Computed values

[r2SCAN+U] BiCrGeO6 (P4_2nm), at 300 K: third-order force as a percentage of the second-order force for classical thermal displacements = 13, percentage contribution of four-phonon processes to the scattering of heat-carrying phonons = 3, off-diagonal contribution to lattice thermal conductivity in percent = 2
[r2SCAN] B3CsO9Zn4 (P2/c), at 300 K: third-order force as a percentage of the second-order force for classical thermal displacements = 16, percentage contribution of four-phonon processes to the scattering of heat-carrying phonons = 21, off-diagonal contribution to lattice thermal conductivity in percent = 18
[r2SCAN] CaAlSiN3 (CASN) (P2_1), at 600 K: third-order force as a percentage of the second-order force for classical thermal displacements = 18, percentage contribution of four-phonon processes to the scattering of heat-carrying phonons = 7, off-diagonal contribution to lattice thermal conductivity in percent = 6
[r2SCAN+U+rVV10] manganese chromium oxide (MnCr2O8) (P-3), at 600 K: third-order force as a percentage of the second-order force for classical thermal displacements = 22, percentage contribution of four-phonon processes to the scattering of heat-carrying phonons = 20, off-diagonal contribution to lattice thermal conductivity in percent = 17